Computed values

r²SCAN-D4//ωB97X-D3(BJ) predicts that gaseous S(OH) (name: hydroxosulfur) (remark: not checked against measurements) has a vertical ionization energy of 9.49 eV, an adiabatic ionization energy of 9.31 eV, a vertical electron affinity of 1.21 eV, an adiabatic electron affinity of 1.47 eV and an anion vertical detachment energy of 1.63 eV.
r²SCAN-D4//ωB97X-D3(BJ) predicts that the gas-phase DEA pathway from Zr(NCO)4 to the fragment anion NCO⁻ and its neutral counterpart Zr(NCO)3 (remark: not checked against measurements) has a thermochemical threshold energy at 0 K of 1.72 eV.
HISS predicts that Ni on Ge's site in diamond-cubic Ge (space group Fd-3m) (net spin 1 μB at charge -1 and 2 μB at charge -2) (remark: the spin is unsure; such barriers missed their lab check, and real ones can be far lower) has a classical capture barrier from the configuration-coordinate curves (electron capture at charge -1) of 1.23 eV, a Marcus capture barrier (electron capture at charge -1) of 0.97 eV and a Marcus capture barrier (hole capture at charge -2) of 0.29 eV.
DD-PBE0 on HSE06 geometries predicts that a vacancy of C next to a vacancy of Si in 4H-SiC (space group P63mc) (4H polytype, charge 0, spin 1, on the hexagonal site of Si and the quasi-cubic site of C, about Cs symmetry, nucleus: Si with 4 C at 1.83 to 1.90 Å, 1.83 Å from the atom with the most spin) (remark: the ground state is unsure; the isotropic part lacks core polarization) has an isotropic ²⁹Si hyperfine coupling a of 10.0 MHz and an axial ²⁹Si hyperfine coupling b (A∥ = a + 2b) of -0.50 MHz.
B2GP-PLYP-D3(BJ)//ωB97X-D3(BJ) gives the PO⁻ + OH channel of dissociative attachment to PO(OH) in the gas phase (remark: not checked against measurements) a thermochemical threshold energy at 0 K of 3.60 eV.
harmonic transition-state theory on r²SCAN+rVV10//rev-vdW-DF2 predicts that the reaction SiFCH3* → CH3* + SiF* on Si-terminated C54-TiSi2(111) (remark: the same calculation in rev-vdW-DF2 missed its lab check on barriers; the surface itself rearranges) has a log10 of the forward rate constant in s⁻¹ (200 °C) of -3.3, a log10 of the forward rate constant in s⁻¹ (300 °C) of -0.6, a log10 of the forward rate constant in s⁻¹ (400 °C) of 1.3 and a log10 of the backward rate constant in s⁻¹ (300 °C, per site at unit coverages) of 4.9.
PBEsol ΔSCF on HSE06 geometries predicts that a C atom (bonded to 1 F at 1.39 Å and 3 C at 1.63 Å; bonded to the added F; 0.9 Å into the 4H-SiC from the interface at the Si face (0001) of 4H-SiC) at a C dangling bond (backed by three C, a C on a Si site of the top layer) with added F (charge 0; 0.2 Å into the 4H-SiC from the interface at the Si face (0001) of 4H-SiC) in a stack of SiO2 on the polar planes of SiC (4H polytype, model 4) (remark: atoms' shifts narrowly missed their lab check; one small model of the interface) has a core-level C 1s binding-energy shift (relative to the same atom without the defect) of 2.07 eV, an initial-state part of the C 1s shift (relative to the same atom without the defect) of 2.05 eV and a final-state (screening) part of the C 1s shift (relative to the same atom without the defect) of 0.02 eV.
RPBE//rev-vdW-DF2 predicts that cyclo[C(CHCH)CHCHCHCH](ads) on Ir(211) (remark: the same calculation in rev-vdW-DF2 missed its lab check) has a formation energy (against CH4(g) and H2(g)) of 7.98 eV.